Computed values

- freestanding (100) film of orthorhombic TiO2 (brookite, space group Pbca) with a thickness of 6 cation layers, hkl in the 9.2 × 5.4 × 5.1 Å cell setting, 1 H2O/28 Å² adsorbed on each face: r2SCAN on r2SCAN+rVV10 geometries (remark: not checked against measurements; these methods wrongly put other TiO2 phases below rutile) energy relative to the bulk rutile (P42/mnm) phase and free H2O at 0 K 84.6 meV per cation, energy of the crystal that it was cut from relative to the bulk rutile (P42/mnm) phase -28.7 meV per cation
- unsupported 4-cation-layer slab model of the rutile (P42/mnm) GeO2 (110) surface, 2×1 slab model with a 36 Å² cross section, 2 H2O added to each of its two faces: r2SCAN+rVV10 (remark: not checked against measurements) energy relative to the bulk rutile (P42/mnm) phase and free H2O at 0 K -12.8 meV per cation